DFT results

Task: estimate the WC result for cubic MgYAuGa (space group #216) (remark: without LO-TO splitting).
Answer: highest-frequency Γ mode without LO–TO splitting 214 1/cm

Q: What does r²SCAN give for orthorhombic Ga$_{6}$AsSb$_{5}$ (space group #25) (remark: without LO-TO splitting)?
A: The highest-frequency Γ mode without LO–TO splitting is 246 1/cm.

Q: What does GGA-PBEsol give for tetragonal LaTi$_{2}$Si$_{2}$N (space group #139) (remark: without LO-TO splitting)?
A: The highest-frequency Γ mode without LO–TO splitting is 977 1/cm.

Q: What does WC give for Ti2IrGe5 (space group C222)?
A: The density of states within about 0.2 eV of the Fermi energy is 0.511 states/eV per atom.

Task: estimate the SCAN+rVV10 result for hexagonal FeNiP (space group #189).
Answer: V/N 10.9 Å³ per atom

Task: estimate the r²SCAN result for tetragonal Pt$_{4}$Pd$_{3}$In (space group #139).
Answer: theoretical electronic band gap 0.00 eV

Q: What does PET-OMAD-S (machine-learned potential) give for Cd2Sn2As2PSb (space group C2)?
A: The V/N is 28.6 Å³ per atom.

Task: estimate the r²SCAN result for orthorhombic Pd$_{3}$Au (space group #65).
Answer: V/N 15.6 Å³ per atom